According to HSE06 (relaxed in HSE06), F_O in a-InGaZnO<sub>4</sub> (first shell of the O site before the defect is introduced: Ga at 1.82 Å, Zn at 2.01 Å, In at 2.11 Å) (remark: a learned potential made the glass; not checked against measurements; one site in one model; includes a lasting rearrangement of the glass) has a Fermi level, counted upwards from the conduction band minimum, at which the ion takes two electrons and parts into a neutral O vacancy and a distant ion (charge +1) of 0.31 eV.

According to HSE06 (relaxed in HSE06), the O-site F dopant in amorphous InGaZnO (In/Ga/Zn = 10/1/1) (in place of an O atom that was bonded to four In atoms at 2.15, 2.15, 2.21 and 2.21 Å) (remark: a learned potential made the glass; not checked against measurements; one site in one model) has a Fermi level, counted upwards from the conduction band minimum, at which the ion takes two electrons and parts into a neutral O vacancy and a distant ion (charge +1) of 0.75 eV.

At the DD-PBE0 level, the O-site Cl dopant in amorphous InGaZnO (In/Ga/Zn = 4/2/3) (O site originally coordinated by two Ga at 1.89 and 1.92 Å and two In at 2.29 and 2.30 Å) (remark: a learned potential made the glass; not checked against measurements; one site in one model; may include the glass's own relaxation) shows a Fermi level, counted upwards from the conduction band minimum, at which the ion takes two electrons and parts into a neutral O vacancy and a distant ion (charge +1) of 0.17 eV.

At the DFT-r2SCAN level, the F_O defect in a-In-Ga-O (In/Ga = 2/1) (O site, original bond lengths 1.84 Å (Ga), 2.11 Å (In), 2.20 Å (In)) (remark: a learned potential made the glass; not checked against measurements; one site in one model) shows a Fermi level, counted upwards from the conduction band minimum, at which the ion takes two electrons and parts into a neutral O vacancy and a distant ion (charge +1) of 1.12 eV.

According to DFT-HSE06, the O-site Cl dopant in amorphous InGaZnO (In/Ga/Zn = 1/3/6) (O site with d(O–Ga) = 1.83 Å and d(O–Zn) = 1.94, 1.94, 2.40 Å in the defect-free cell) (remark: a learned potential made the glass; not checked against measurements; one site in one model) has a Fermi level, counted upwards from the conduction band minimum, at which the ion takes two electrons and parts into a neutral O vacancy and a distant ion (charge +1) of 0.13 eV.

According to DD-PBE0, the O-site F dopant in amorphous InGaZnO (In/Ga/Zn = 3/2/1) (O site, original bond lengths Ga–O 1.89 Å, Zn–O 1.94 Å, In–O 2.18 and 2.49 Å) (remark: a learned potential made the glass; not checked against measurements; one site in one model) has a Fermi level, counted upwards from the conduction band minimum, at which the ion takes two electrons and parts into a neutral O vacancy and a distant ion (charge +1) of 0.48 eV.

At the HISS level, the Cl_O defect in a-In-Zn-O (In/Zn = 1/5) (in place of an O atom that was bonded to four Zn atoms at 1.94, 1.94, 2.03 and 2.14 Å) (remark: a learned potential made the glass; not checked against measurements; one site in one model; includes a lasting rearrangement of the glass) shows a Fermi level, counted upwards from the conduction band minimum, at which the ion takes two electrons and parts into a neutral O vacancy and a distant ion (charge +1) of 1.07 eV.

According to DFT-HSE06, the O-site F dopant in amorphous InGaZnO (In/Ga/Zn = 5/1/6) (first coordination shell of the O site before defect formation: Zn 1.97 Å, In 2.05 Å, In 2.12 Å, Zn 2.33 Å) (remark: a learned potential made the glass; not checked against measurements; one site in one model; includes a lasting rearrangement of the glass) has a Fermi level, counted upwards from the conduction band minimum, at which the ion takes two electrons and parts into a neutral O vacancy and a distant ion (charge +1) of 0.41 eV.

At the DD-PBE0 level, F on O's site in amorphous In-Ga oxide (In:Ga = 3:1) (at an O site originally bonded to In at 2.06 Å, In at 2.07 Å, In at 2.10 Å) (remark: a learned potential made the glass; not checked against measurements; one site in one model) shows a Fermi level, counted upwards from the conduction band minimum, at which the ion takes two electrons and parts into a neutral O vacancy and a distant ion (charge +1) of 0.75 eV.

According to DD-PBE0, the O-site F dopant in amorphous InGaZnO (In/Ga/Zn = 2/3/1) (O site, original bond lengths 1.87 Å (Ga), 2.12 Å (In), 2.14 Å (In)) (remark: a learned potential made the glass; not checked against measurements; one site in one model) has a Fermi level, counted upwards from the conduction band minimum, at which the ion takes two electrons and parts into a neutral O vacancy and a distant ion (charge +1) of -0.04 eV.

According to HSE06 (relaxed in HSE06), F_O in a-Ga<sub>2</sub>O<sub>3</sub> (Ga–O bond distances of 1.83, 1.93 and 1.95 Å at this oxygen site before the defect is introduced) (remark: a learned potential made the glass; not checked against measurements; one site in one model) has a Fermi level, counted upwards from the conduction band minimum, at which the ion takes two electrons and parts into a neutral O vacancy and a distant ion (charge +1) of 0.26 eV.